- zinc monoselenide, Sn_Zn, M_tot = 1 μ_B at q = +1, M_tot = 0 μ_B at q = 0: DFT (r2SCAN) (remark: such values missed their lab check) emission linewidth at 0 K for electron capture by the +1 charge state 0.20 eV, 0 K emission peak width (FWHM) for capture of a VBM hole by the 0 charge state 0.19 eV